Calculated properties

Compound & Case & Method & Remark & Hafnium 4f7/2 ionisation energy referred to the adsorbate-free surface's vacuum level after calibration against a single measured line [eV] \\
\hline
(-111)-oriented monoclinic HfO$_{2}$ after surface hydroxylation (2.3 × 10¹⁴ terminal and 2.3 × 10¹⁴ bridging OH groups/cm²) & surface Hf atom (bonded to 6 O, and to O of the adsorbate; 1.6 Å below the adsorbate-free surface's top heavy atom; one of 2 alike) beside intact adsorbed Si(nPr)(OMe)3, adsorption density 0.76 nm⁻² & PBEsol ΔSCF on r²SCAN+rVV10 geometries & its lab check passed, but had no case like this; its calibration, in a metal, may not carry over; less sure for a transition metal in a compound & 21.05 \\
α-cristobalite SiO2(101) with 4.9 single silanols per nm² & Hf atom (in C10H18HfNO; bonded to O, N and 5 C, and to O of the surface) of the adsorbed product of the step O-Hf(C5H5)(NMe2)2* + iPrOH → O-Hf(C5H5)(NMe2)(OiPr)* + HNMe2 (earlier: HfCp(NMe2)3 binds at O-H and loses NMe2 as HNMe2), coverage 0.61 per nm² & HSE06 ΔSCF on r²SCAN+rVV10 geometries & its lab check passed, but had no case like this; its calibration, in a metal, may not carry over; the product may have lower forms; less sure for a transition metal in a compound & 21.44 \\
silicon (100) surface in the 2×1 reconstruction with one fluorine atom bonded to each dimer atom & Hf atom (bonded to 4 Cl, and to F of the surface) of intact adsorbed HfCl4, adsorption density 0.85 nm⁻² & r²SCAN ΔSCF on r²SCAN+rVV10 geometries & its lab check passed, but had no case like this; its calibration, in a metal, may not carry over; at best metastable, as a reacted form is lower; less sure, as electrons probably drifted into a level that the hole pulls down; less sure for a transition metal in a compound & 23.35 \\
bare TiO$_{2}$ rutile (110) surface & Hf atom (in C6H18HfN3; bonded to 3 N, and to 3 O of the surface) of the adsorbed product of the step Hf(NMe2)4 → Hf(NMe2)3* + NMe2*, adsorption density 0.87 nm⁻² & r²SCAN ΔSCF on r²SCAN+rVV10 geometries & its lab check passed, but had no case like this; its calibration, in a metal, may not carry over; the product may have lower forms; less sure for a transition metal in a compound & 21.66 \\